{"formula": "FeMn3Ni3", "sg": "R3m", "xc": "LDA", "density of states N(E) averaged over approximately E_F ± 0.2 eV [states/eV per atom]": 1.512}
{"formula": "tetragonal LaBaO", "sg": "P4/nmm", "xc": "r2SCAN+rVV10", "density of states N(E) averaged over approximately E_F ± 0.2 eV [states/eV per atom]": 1.157}
{"formula": "rhombohedral Ag6Au", "sg": "R-3m", "case": "at 5 GPa", "xc": "r2SCAN+D3(BJ)", "density of states N(E) averaged over approximately E_F ± 0.2 eV [states/eV per atom]": 0.262}
{"formula": "triclinic BiHfCa2O6", "sg": "P-1", "case": "on the lattice of Ba2HfBiO6", "xc": "r2SCAN", "density of states N(E) averaged over approximately E_F ± 0.2 eV [states/eV per atom]": 0.330}
{"formula": "orthorhombic PtLuCd2", "sg": "Cmcm", "case": "on the lattice of Cd2LaPt", "xc": "optB88-vdW", "density of states N(E) averaged over approximately E_F ± 0.2 eV [states/eV per atom]": 0.486}
{"formula": "YGe2", "sg": "I41/amd", "case": "+2% biaxial strain in the (001) plane", "xc": "LDA", "density of states N(E) averaged over approximately E_F ± 0.2 eV [states/eV per atom]": 0.314, "E(ε) − E(0) [meV per atom]": 7.820, "mean in-plane normal stress in the tension-positive convention [GPa]": 2.986}
{"formula": "rutile-type PdF2", "sg": "P42/mnm", "xc": "LDA", "remark": "doubtful: a missing or small moment may come from starting with too little spin, or none", "density of states N(E) averaged over approximately E_F ± 0.2 eV [states/eV per atom]": 0.754}
{"formula": "In4Bi", "sg": "C2/m", "xc": "PBEsol", "density of states N(E) averaged over approximately E_F ± 0.2 eV [states/eV per atom]": 0.482}
{"formula": "rhombohedral Cu3Sr", "sg": "R-3m", "xc": "LDA", "density of states N(E) averaged over approximately E_F ± 0.2 eV [states/eV per atom]": 0.393, "mean Fermi velocity ⟨v_F⟩ [10⁵ m/s]": 6.503}
{"formula": "hexagonal Ni3W4", "sg": "P6/mmm", "xc": "BEEF-vdW", "density of states N(E) averaged over approximately E_F ± 0.2 eV [states/eV per atom]": 1.218}
{"formula": "orthorhombic Sn4CuMnSc2", "sg": "Amm2", "xc": "WC", "density of states N(E) averaged over approximately E_F ± 0.2 eV [states/eV per atom]": 0.548, "spin polarization near the Fermi level [%]": 3.37, "max. atomic spin moment m_s [Bohr magnetons]": 2.276}
{"formula": "orthorhombic Cd2Ni3Pt3", "sg": "Pmmm", "xc": "PBEsol", "density of states N(E) averaged over approximately E_F ± 0.2 eV [states/eV per atom]": 0.947, "spin polarization near the Fermi level [%]": -31.85, "polycrystalline shear modulus in the Voigt-Reuss-Hill approximation [GPa]": 64.68, "Young's modulus E in the Hill approximation [GPa]": 174.7, "max. atomic spin moment m_s [Bohr magnetons]": 0.524, "ν_H": 0.351}
{"formula": "orthorhombic Sn2AgSe3", "sg": "Immm", "xc": "MS0", "density of states N(E) averaged over approximately E_F ± 0.2 eV [states/eV per atom]": 0.341}
{"formula": "tetragonal LiPt5", "sg": "P4/mmm", "case": "on the lattice of Pt5Cu", "xc": "OFR2", "density of states N(E) averaged over approximately E_F ± 0.2 eV [states/eV per atom]": 1.337}
{"formula": "monoclinic MoCrP8", "sg": "C2", "xc": "LDA", "density of states N(E) averaged over approximately E_F ± 0.2 eV [states/eV per atom]": 0.162}
{"formula": "rhombohedral In3Mg2", "sg": "R-3m", "case": "-4.5% biaxial strain in the (11-20) plane", "xc": "TPSS", "density of states N(E) averaged over approximately E_F ± 0.2 eV [states/eV per atom]": 0.352}
{"formula": "tetragonal Cu2Pd3W", "sg": "P4/mmm", "case": "+1% biaxial strain in the (001) plane", "xc": "PBEsol", "density of states N(E) averaged over approximately E_F ± 0.2 eV [states/eV per atom]": 0.561, "E(ε) − E(0) [meV per atom]": 1.552, "mean in-plane normal stress in the tension-positive convention [GPa]": 1.652}
{"formula": "rhombohedral Hf5C4O", "sg": "R-3m", "case": "-3% uniaxial strain along [11-20], other dimensions held", "xc": "AM05", "density of states N(E) averaged over approximately E_F ± 0.2 eV [states/eV per atom]": 0.271}
{"formula": "monoclinic Ga2Ag3", "sg": "C2/m", "xc": "r2SCAN+SOC", "density of states N(E) averaged over approximately E_F ± 0.2 eV [states/eV per atom]": 0.252}
{"formula": "monoclinic Sn3Ni3Ag", "sg": "Cm", "xc": "HISS", "density of states N(E) averaged over approximately E_F ± 0.2 eV [states/eV per atom]": 0.298}
{"formula": "orthorhombic Os3Mo", "sg": "Pmmn", "case": "-0.75% biaxial strain in the (100) plane", "xc": "HSE06", "density of states N(E) averaged over approximately E_F ± 0.2 eV [states/eV per atom]": 0.629, "E(ε) − E(0) [meV per atom]": 4.037, "mean in-plane normal stress in the tension-positive convention [GPa]": -6.148}
{"formula": "tetragonal Zn2CuMgSe4", "sg": "I-42m", "case": "-1% uniaxial strain along [100]", "xc": "PBEsol", "remark": "doubtful: the average over energy may be far from the value at the Fermi level itself, and can even change the other way", "density of states N(E) averaged over approximately E_F ± 0.2 eV [states/eV per atom]": 0.610}
{"formula": "tetragonal Al4Pd5Y", "sg": "P4/mmm", "case": "+0.75% uniaxial strain along [100]", "xc": "PBEsol", "remark": "doubtful", "density of states N(E) averaged over approximately E_F ± 0.2 eV [states/eV per atom]": 0.393}
{"formula": "monoclinic BiSbP2Te6", "sg": "Cm", "case": "-4.5% biaxial strain in the (100) plane, other dimensions held", "xc": "r2SCAN+D3(BJ)", "density of states N(E) averaged over approximately E_F ± 0.2 eV [states/eV per atom]": 0.053, "E(ε) − E(0) [meV per atom]": 36.89, "mean in-plane normal stress in the tension-positive convention [GPa]": -4.679}
{"formula": "orthorhombic Ag2S3", "sg": "Immm", "xc": "MGGAC", "density of states N(E) averaged over approximately E_F ± 0.2 eV [states/eV per atom]": 0.320}
{"formula": "cubic Ag (silver)", "sg": "Fm-3m", "case": "+1.5% biaxial strain in the (110) plane, other dimensions held", "xc": "HSE06", "density of states N(E) averaged over approximately E_F ± 0.2 eV [states/eV per atom]": 0.243, "mean Fermi velocity ⟨v_F⟩ [10⁵ m/s]": 15.94, "E(ε) − E(0) [meV per atom]": 3.867, "mean in-plane normal stress in the tension-positive convention [GPa]": 2.363}
{"formula": "tetragonal ZnAlMn2", "sg": "P4/mmm", "xc": "LDA", "density of states N(E) averaged over approximately E_F ± 0.2 eV [states/eV per atom]": 0.642, "mean Fermi velocity ⟨v_F⟩ [10⁵ m/s]": 2.788, "spin polarization near the Fermi level [%]": -54.45, "max. atomic spin moment m_s [Bohr magnetons]": 2.067, "MAE (positive for easy axis) [meV per atom]": -0.049, "MCA energy density (+ easy axis, − easy plane) [MJ/m³]": -0.652}
{"formula": "rock-salt niobium carbide", "xc": "PBEsol", "density of states N(E) averaged over approximately E_F ± 0.2 eV [states/eV per atom]": 0.359, "mean Fermi velocity ⟨v_F⟩ [10⁵ m/s]": 8.202}
{"formula": "orthorhombic GeSi7C2", "sg": "Imm2", "xc": "rMS-RPBEl", "density of states N(E) averaged over approximately E_F ± 0.2 eV [states/eV per atom]": 0.054}
{"formula": "trigonal Nb3TiCN3", "sg": "P3m1", "case": "-3.6% uniaxial strain along [11-20], other dimensions held", "xc": "MS2", "density of states N(E) averaged over approximately E_F ± 0.2 eV [states/eV per atom]": 0.387}
{"formula": "trigonal Ni2Li7", "sg": "P-31m", "case": "on the lattice of Li7Au2", "xc": "PBEsol", "density of states N(E) averaged over approximately E_F ± 0.2 eV [states/eV per atom]": 0.642}
{"formula": "trigonal Mo2B (dimolybdenum boride)", "sg": "P-31m", "xc": "LDA", "density of states N(E) averaged over approximately E_F ± 0.2 eV [states/eV per atom]": 0.539}